Formula; Symmetry; System; Functional; Remark; Result
Cu2Ga2Te3Se; C2; (001) surface, ending in Te over Ga, from the bulk band edges; r2SCAN+rVV10; -; ionization energy 4.9 eV
Mg₂Zn₃SeS₄; I-4m2, tetragonal; point defect Li_Mg; r2SCAN with HSE06 band edges; further charges may be stable; "transition level above valence band (0/-1) 1.02 eV; transition level below conduction band (0/-1) 2.51 eV"
Cu₂CdGeSe₂S₂; C2, monoclinic; (100) surface plane, top layer half a plane of Cu, then SeS; DFT-r2SCAN; -; surface energy 0.3 J/m2
Zr₅FeSb₃; P6₃/mcm, hexagonal; (10-10) surface plane, top layer 2 Sb, then 2 Zr; DFT-r2SCAN; -; tensile surface stress averaged over directions 2.4 N/m
Mg₂CdZnS₄; I-42m, tetragonal; (110) surface plane, top layer CdZnS₂, then S, from the bulk band edges; DFT-r2SCAN; -; ionization energy 6.8 eV
Ca4SiN4; P21/c; N on Si's site, in the growth that favours it most; r2SCAN with HSE06 band edges; -; formation energy with Fermi level at valence band top (charge +1) 3.06 eV
ferroelectric orthorhombic HfO₂; -; Mg_Hf-Ta_Hf complex; DFT-HSE06; -; "metastable transition level above valence band (0/-1) 0.96 eV; metastable transition level below conduction band (0/-1) 5.13 eV; metastable transition level above valence band (-2/-3) 5.60 eV; metastable transition level below conduction band (-2/-3) 0.48 eV; metastable transition level above valence band (-3/-4) 5.56 eV; metastable transition level below conduction band (-3/-4) 0.52 eV"
alpha-quartz SiO₂; -; C_Si-N_O complex; DFT-r2SCAN; C_Si–N_O(+2) has rearranged away from the named sites; binding energy (positive if they attract) (C_Si(+1) + N_O(+1) → C_Si–N_O(+2)) 1.55 eV
YNiAl₃; Pnma, orthorhombic; (100) surface plane, top layer Al, then NiAl; DFT-r2SCAN; -; work function 4.4 eV
C₈H₁₂CoN₂O₄S; Pmc2₁, orthorhombic; (100) surface plane, top layer O, then CoSO₂, from the bulk band edges; r2SCAN+rVV10; -; electron affinity 5.1 eV
ScCoSi; Pnma, orthorhombic; (001) surface plane, top layer Sc, then Si; DFT-r2SCAN; -; surface energy 2.1 J/m2
Cr₄GeS₈; F-43m, cubic; (110) surface plane, top layer S (out of CrS₂), then CrS (out of CrS₂) and Cr₂GeS₄, from the bulk band edges; DFT-HSE06; -; electron affinity 5.5 eV
Co₂B; I4/mcm, tetragonal; dilute Pd dopant; DFT-r2SCAN; it replaces Co; "heat of solution at saturation 1.15 eV; change of volume 5.3 Å³ per solute atom; solute moment 0.2 μB"
CaLaGa₃S₇; P2₁, monoclinic; point defect Ho_Ca, at the allowed chemical potentials that minimize its formation energy; r2SCAN with HSE06 band edges; -; formation energy with Fermi level in mid gap 0.21 eV
olivine Li₂ZnBr₄; -; point defect V_Br⁰, Wyckoff 4c, x = 0.41, y = 0.25, z = 0.72, bromine-rich; DFT-r2SCAN; -; "unrelaxed formation energy 3.70 eV; change of net moment 1 μB"
HfZrO4; P-4m2; O vacancy, site 2g at 0 0.5 0.2; DFT-HSE06; further charges may be stable; "transition level above valence band (+2/0) 4.67 eV; transition level below conduction band (+2/0) 1.29 eV"